Task: estimate the rev-vdW-DF2//r2SCAN+rVV10 result for the etch step (*Si)2(*SiF)Si• + CH3Cl(g) → (*Si)2(*SiF)SiCl + CH3(g) (the dangling bond taking Cl from CH3Cl) on F-terminated Si(100)-(2×1) (one F per dimer atom) (1.18 nm² cell) (remark: not checked against measurements).
Answer: adsorption energy of the pre-reaction complex (negative if exothermic) -0.37 eV, energy of the separated products relative to the separated reactants -0.29 eV, adsorbed product complex energy with respect to the isolated reactants -0.42 eV and energy required to desorb the volatile reaction product 0.12 eV